First-principles data

## Si–N bond cleavage by aqueous H2PO4⁻ in the silicon nitride cluster model Si(NHSiH3)(NH2)2-NHSiH3, explicit solvation by 3 further H2O, 1 mol dm⁻³ etchant, by an associative mechanism
ωB97M-V/C-PCM//B3LYP-D4 results
remark: this method missed its lab check; the change with temperature is unreliable; ωB97M-V's Si-N barriers are far below those from measured etch rates
log10 of the per-bond transition state theory rate in s⁻¹ at 80 °C in 1 M etchant: 4.0
log10 of the per-bond transition state theory rate in s⁻¹ at 160 °C in 1 M etchant: 3.7

## the aqueous cleavage of the Ge-O bond of Ge(SiH3)3-OH (a cluster model of SiGe) by acid hydrolysis with H3O⁺, 3 further explicit waters, etchant at 1 mol/L, associative path
PBE0-D3(BJ)/SMD//B3LYP-D4 results
remark: this method missed its lab check; the change with temperature is unreliable
log10 of the per-bond transition state theory rate in s⁻¹ at 80 °C in 1 M etchant: 6.0
log10 of the per-bond transition state theory rate in s⁻¹ at 160 °C in 1 M etchant: 5.6

## Zr silicate Si-O scission by F⁻(aq) (cluster model SiF3-OZr(OH)3), explicit solvation by 3 further H2O, 1 mol dm⁻³ etchant, by an associative mechanism
LC-ωPBE-D3(BJ)/SMD//B3LYP-D4 results
remark: this method missed its lab check; the change with temperature is unreliable; the metal has fewer neighbors than in many solids, so may react far more easily than its film; the metal may hold too few waters; forms with a further bridge, which can be much lower, were left out
log10 of the per-bond transition state theory rate in s⁻¹ at 80 °C in 1 M etchant: 6.3

## the aqueous cleavage of the Si-N bond of SiF2-NH in the ring SiF2NH(SiH2NH) (a cluster model of silicon nitride) by HF with H3O⁺, 3 further explicit waters, etchant at 1 mol/L, its parts already together, associative path
DLPNO-CCSD(T)/CBS//B3LYP-D4 plus ωB97M-V/SMD solvation results
remark: this method missed its lab check; the change with temperature is unreliable; rough, as its top isn't a saddle; ωB97M-V's Si-N barriers are far below those from measured etch rates
common logarithm of the transition-state theory (TST) rate per bond per second with 1 molar pre-associated etchant at 80 °C: 7.5

## the aqueous oxidation of the Si-Si bond of Si(SiH3)(OH)2-SiH3 (a cluster model of silicon) by H2O2, 1 further explicit water, etchant at 1 mol/L, multistep oxidation
DLPNO-CCSD(T)/CBS//B3LYP-D4 plus ωB97M-V/SMD solvation results
remark: this method missed its lab check; the change with temperature is unreliable
log10 of the per-bond transition state theory rate in s⁻¹ at 80 °C in 1 M etchant: -5.8

## the aqueous cleavage of the Zr-O bond of Zr(OH)3-OZr(OH)3 (a cluster model of ZrO2) by HO2⁻ (keeping its O-O bond), 3 further explicit waters, etchant at 1 mol/L, a path on which the metal first binds the new group
ωB97M-V/C-PCM//B3LYP-D4 results
remark: this method missed its lab check; the change with temperature is unreliable; the metal has fewer neighbors than in many solids, so may react far more easily than its film; the metal may hold too few waters; ωB97M-V's barriers on metals are below measured ones; forms with a further bridge, which can be much lower, were left out
log10 of the per-bond transition state theory rate in s⁻¹ at 80 °C in 1 M etchant: 6.3

## the aqueous oxidation of the Si-P bond of SiH2(OH)-PH2 (a cluster model of phosphorus-doped silicon) by peracetic acid with HF, 3 further explicit waters, etchant at 1 mol/L, its parts already together, multistep oxidation
ωB97M-V/C-PCM//B3LYP-D4 results
remark: this method missed its lab check; the change with temperature is unreliable; a lower path may exist
common logarithm of the transition-state theory (TST) rate per bond per second with 1 molar pre-associated etchant at 80 °C: -2.8

## aqueous cleavage of the Si-H bond of Si(CH3)3-H (a cluster model of hydrogen-rich SiC or SiCO) by water, 3 additional explicit water molecules, pure water, direct pathway without an adduct
ωB97M-V/C-PCM//B3LYP-D4 results
remark: this method missed its lab check; the change with temperature is unreliable
log₁₀(k_TST/s⁻¹) per bond (pure H₂O, 80 °C): -15.0
log₁₀(k_TST/s⁻¹) per bond (pure H₂O, 160 °C): -10.9

## the aqueous cleavage of the Zr-O bond of Zr(OH)3-OZr(OH)3 (a cluster model of ZrO2) by HF2⁻, 2 further explicit waters, etchant at 1 mol/L, a path on which the metal first binds the new group
r²SCAN-D4/SMD//B3LYP-D4 results
remark: this method missed its lab check; the change with temperature is unreliable; the metal has fewer neighbors than in many solids, so may react far more easily than its film; the metal may hold too few waters; ωB97M-V's barriers on metals are below measured ones; forms with a further bridge, which can be much lower, were left out
log10 of the per-bond transition state theory rate in s⁻¹ at 80 °C in 1 M etchant: 4.5

## hydrolytic cleavage of the indium–nitrogen bond of the InN model compound In(OH)2(H2O)-NHIn(OH)2(H2O) by H2O in an aqueous medium, hydrolytic cleavage in neat water with 3 additional explicit waters
ωB97M-V/C-PCM//B3LYP-D4 results
remark: this method missed its lab check; the change with temperature is unreliable; the metal has fewer neighbors than in many solids, so may react far more easily than its film; the metal may hold too few waters; ωB97M-V's barriers on metals are below measured ones; forms with a further bridge, which can be much lower, were left out
log₁₀(k_TST/s⁻¹) per bond (pure H₂O, 80 °C): 4.5
log₁₀(k_TST/s⁻¹) per bond (pure H₂O, 160 °C): 5.9

## zirconium silicate model compound SiF3-OZr(OH)3 undergoing Si–O cleavage by H3PO4 in aqueous medium, explicit solvation by 3 further H2O, 1 mol dm⁻³ etchant, by an associative mechanism
PBE0-D3(BJ)/SMD//B3LYP-D4 results
remark: this method missed its lab check; the change with temperature is unreliable; rough, as its top isn't a saddle; the metal has fewer neighbors than in many solids, so may react far more easily than its film; the metal may hold too few waters; forms with a further bridge, which can be much lower, were left out
log10 of the per-bond transition state theory rate in s⁻¹ at 80 °C in 1 M etchant: 4.2
log10 of the per-bond transition state theory rate in s⁻¹ at 160 °C in 1 M etchant: 6.0

## Si-O bond breaking by H3PO4(aq) plus H3O⁺(aq) in SiO2 modeled as a Si(OH)2F-OSi(OH)3 cluster, associative mechanism, 3 additional explicit waters, preformed etchant complex at 1 mol/L
ωB97M-V/C-PCM//B3LYP-D4 results
remark: this method missed its lab check; the change with temperature is unreliable
common logarithm of the transition-state theory (TST) rate per bond per second with 1 molar pre-associated etchant at 80 °C: -0.2
common logarithm of the transition-state theory (TST) rate per bond per second with 1 molar pre-associated etchant at 160 °C: -0.1